Simulation summary

Calculations on monoclinic palladium diphosphide (space group No. 15) with GGA-PBEsol yield a mean atomic volume of 16.4 Å^3/atom.
Calculations on trigonal CdMg2O3 (space group No. 156) with MACE-MPA-0 (machine-learned potential) yield a mean atomic volume of 13.7 Å^3/atom.